DFT results

* aqueous [SnCl3(OH)]²⁻, seesaw, singlet: ωB97M-V/SMD//B3LYP-D4 with no outer waters lowest Sn–Cl WBI 0.30, max Wiberg BO for Sn–Cl bonds 0.57, Sn–OH Wiberg bond index 0.59
* [SnCl5(H2O)]⁻ anion in water, S = 0 state in an octahedral environment: ωB97M-V/SMD//B3LYP-D4 with no outer waters lowest Sn–Cl WBI 0.62, max Wiberg BO for Sn–Cl bonds 0.65, Wiberg bond index (WBI) of the Sn–water bond 0.25